Q: What does r2SCAN give for Ba3PtIn3Sn2 (P-62m)?
A: The mean Bader basin volume (Ba) is 28.1 Å³, the mean Bader basin volume (Pt) is 31.4 Å³, the mean Bader basin volume (In) is 28.5 Å³ and the mean Bader basin volume (Sn) is 39.0 Å³.

Q: What does r2SCAN give for CaBi<sub>2</sub>O<sub>4</sub> (Imma, no. 74)?
A: The mean Bader basin volume (Ca) is 11.9 Å³, the mean Bader basin volume (Bi) is 20.5 Å³ and the mean Bader basin volume (O) is 16.4 Å³.

Q: What does r2SCAN give for Ba4Pt2Au (I-42d)?
A: The mean Bader basin volume (Ba) is 28.7 Å³, the mean Bader basin volume (Pt) is 40.0 Å³ and the mean Bader basin volume (Au) is 40.0 Å³.

Task: estimate the r2SCAN result for YScInAl (P4mm, no. 99).
Answer: mean Bader basin volume (Y) 18.1 Å³, mean Bader basin volume (Sc) 13.2 Å³, mean Bader basin volume (In) 31.4 Å³ and mean Bader basin volume (Al) 28.6 Å³